First-principles data

At the DFT-PBEsol level, CdCuOS (P4/nmm, no. 129) (ε_biax = +1.5% in the (100) plane, all other strains zero) shows a lowest optical phonon at the zone centre (negative if imaginary) of 25.94 cm⁻¹.

At the hybrid DFT (HSE06) level, SrCaTe₂ (P4/mmm, no. 123) shows a calculated band gap of 2.4 eV.

According to DFT-PBEsol, Ge₅Si₃ (Cm, no. 8) (-2% equibiaxial strain in (010)) (remark: without LO-TO splitting) has a top optical phonon of 419 cm⁻¹.

According to SevenNet-0 (machine-learned potential), CuHg₂InSe₄ (I4̄, no. 82) (+1% equibiaxial strain in (001)) (remark: without LO-TO splitting) has a top optical phonon of 186 cm⁻¹.

According to DFT (r2SCAN), HfNbRuZn (I4/mmm, no. 139) has a lattice constant a of 4.445 Å, a lattice constant c of 13.45 Å, a density of 10.94 g/cm³, a mean distance to the nearest neighbour of 2.768 Å, a shortest distance from Ru to its first shell of neighbours of 2.748 Å and a longest distance from Ru to its first shell of neighbours of 2.752 Å.

At the DFT-PBEsol level, Ga₄BAs₃Sb₂ (Cm, no. 8) shows a volume of 23 Å³ per atom.

At the DD-RSH-CAM level, Rb2Na2STe (P4mm) (on the lattice of Cs2Na2STe) shows a calculated smallest direct gap of 3.316 eV.

At the DFT-PBEsol level, LaRhP (I4₁md, no. 109) (under uniaxial strain of -2.4% in the [110] direction, other dimensions fixed) (remark: without LO-TO splitting) shows a top optical phonon of 351 cm⁻¹.

According to PET-OMat-S (machine-learned potential), lithium tetracyanoborate (P4̄3m, no. 215) has a volume of 17 Å³ per atom.

According to TM, cobalt aluminide (P2₁3, no. 198) (remark: doubtful: the gap is so narrow that the bands may be crossed or inverted) has a calculated band gap of 0.0 eV. When CoAl (Pm-3m) is measured, the band gap is 0 eV (metallic, no gap).

According to HISS+SOC, K₂PbSTe (P2₁/m, no. 11) ([100], [010] shear strain component = +1.2%) has a calculated smallest direct gap of 1.770 eV.

According to DFT (r2SCAN), Na2ScF5 (Immm) (at 6 GPa) has a volume of 13 Å³ per atom.